Calculated properties

## orthorhombic IrPtAl2 (Cmme, no. 67), constrained to the IrCuAl2 lattice
DFT-r2SCAN results
ρ(300 K): 20.4 micro-ohm cm

## CaCdPH (R-3m)
SOGGA11 results
V/N: 20.0 Å^3/atom

## monoclinic KLa2NbO6 (C2/m, no. 12), +2% biaxial strain in (001), no Poisson relaxation
DFT-HSE06 results
mean NN distance: 2.137 Å
minimum first-shell distance around K: 2.680 Å
longest K–X distance (X = first-shell neighbor): 3.129 Å

## orthorhombic Mo3Nb (Cmcm, no. 63)
DFT-r2SCAN results
V/N: 16.1 Å^3/atom